Simulation summary

- Sc3AuO6 in P-1: MS-B86bl calculated band gap 2.2 eV
- Nb<sub>8</sub>W(110) slab in I4/mmm, 13.8 Å film: DFT-PBEsol calculated band gap 0.0 eV
- La<sub>4</sub>Zn<sub>2</sub>O(001) slab in I4/mmm, 7.3 Å film: DFT-HSE06 calculated band gap 0.0 eV
- In<sub>6</sub>Ga<sub>2</sub>Te<sub>3</sub>Se<sub>3</sub>S<sub>2</sub> in Cm: HSE06+D3(BJ) calculated band gap 0.9 eV
- HfSeHBr in R3m, freestanding sheet, 3 layers: r2SCAN+D3(BJ) (remark: doubtful: the gap is so narrow that the bands may be crossed or inverted) calculated band gap 0.0 eV
- BaZrNb<sub>2</sub>O<sub>8</sub>(11-20) slab in P-3m1, 8.8 Å film: DFT-PBEsol calculated band gap 0.0 eV
- SrTiN<sub>2</sub>, (100) thin film, about 10 Å thick, with Ge for the outermost Ti: mTASK calculated band gap 1.5 eV
- TaNb<sub>3</sub>Ru in Cm: r2SCAN+D3(BJ) calculated band gap 0.0 eV
- CdHg<sub>4</sub>SeTe<sub>4</sub> in P1: DFT-r2SCAN calculated band gap 0.0 eV
- Ti<sub>3</sub>InN in C2/m: DFT-HSE06 calculated band gap 0.0 eV
- Ca<sub>2</sub>GaAl<sub>2</sub>(010) slab in C2/m, 4.5 Å film: r2SCAN+SOC calculated band gap 0.0 eV
- IrRhZnSi in F-43m: PBEsol+DMFT calculated band gap 0.0 eV
- In2Al3P5 in R3m, (11-20) surface, 6.0 Å film: PBEsol+D3(BJ) calculated band gap 0.5 eV
- silicon (Si) in P2<sub>1</sub>/m: DFT-HSE06 calculated band gap 0.8 eV; vs lab value: Si (phase not stated): band gap 1.12 eV (298 K, indirect, bulk)
- PdPtCu<sub>2</sub> in P4/mmm: DFT-r2SCAN calculated band gap 0.0 eV
- SrO3 in Aea2: DFT-PBEsol calculated band gap 2.2 eV
- Ba<sub>2</sub>LuWO<sub>6</sub>(110) slab in Fm-3m, 8.8 Å film: DFT-PBEsol calculated band gap 0.0 eV
- Ir<sub>7</sub>NiSn<sub>2</sub>Ge<sub>2</sub> in Cm: HSEsol calculated band gap 0.0 eV
- Ta<sub>2</sub>BSe<sub>2</sub> in R-3m, freestanding sheet, 2 layers: HSE06+D3(BJ) calculated band gap 0.0 eV
- Zr<sub>3</sub>In<sub>2</sub>Al in P4/mmm: DFT-r2SCAN calculated band gap 0.0 eV
- CsLiSe in P21/m: DFT-HSE06 calculated band gap 2.8 eV
- Sr3Al2Si2 in Immm: DFT-PBEsol calculated band gap 0.0 eV
- InCrO<sub>2</sub> in R-3m: DFT-HSE06 (remark: doubtful) calculated band gap 0.8 eV
- BaCu<sub>2</sub>O<sub>3</sub> in P2/m: PBEsol+D3(BJ) calculated band gap 0.0 eV
- TiAu<sub>2</sub>Zn<sub>2</sub>(110) slab in Cmcm, 8.2 Å film: HSEsol calculated band gap 0.0 eV
- MgFe<sub>4</sub>Rh<sub>5</sub> in P4/mmm: DFT-HSE06 calculated band gap 0.0 eV
- SrPdZnSn<sub>2</sub>, (100) thin film, about 9 Å thick (on the ordered crystal's own axes), with Pt for the outermost Pd: DFT-HSE06 calculated band gap 0.0 eV
- SrCuGaN(100) slab in P4/nmm, 3.7 Å film: DFT-HSE06 calculated band gap 0.0 eV
- Mg2SeTe in R-3m, (10-10) surface, 10.4 Å film: MS2 calculated band gap 0.7 eV
- WMoGe<sub>4</sub>(110) slab in P4/mmm, 9.3 Å film: HSEsol calculated band gap 0.0 eV
- Ga2AlAsSe3 in Cm, (010) surface, 9.7 Å film: HSE12 (remark: doubtful: the cell's symmetry or starting geometry may have kept it from a lower structure) calculated band gap 2.2 eV
- MoFePtNi in I-4m2, (100) surface, 7.2 Å film: AM05 calculated band gap 0.0 eV